Simulation summary

supported Ta_2 cluster on NH<sub>2</sub>- and NH-covered β-Si<sub>3</sub>N<sub>4</sub>(10-10) (4.5 and 4.5 per nm², respectively), energetically best mounded or standing shape / r2SCAN+rVV10 (remark: may include a change of the surface itself) / shortest Ta-Ta distance in the cluster 2.23 Å / shortest distance to a surface N atom 2.33 Å / cluster net charge from Bader analysis 0.19 e / net Hirshfeld spin moment of the cluster 0.2 Bohr magnetons / cluster/support interaction energy with the isolated cluster kept at its adsorbed geometry (positive for attraction) 2.94 eV